Calculated properties

Task: estimate the r2SCAN result for BeLiAgGeS4 (I-4) (remark: without LO-TO splitting).
Answer: top zone-centre optical mode 551 cm^-1

Task: estimate the mBEEF result for Zr2CAs (R3m).
Answer: average volume per atom 16.3 A^3/atom